Simulation summary

Within rVV10, a sheet of CdBr<sub>2</sub> (space group R-3m) (N = 4 layers) is found to have an electron effective mass of 0.26 m₀.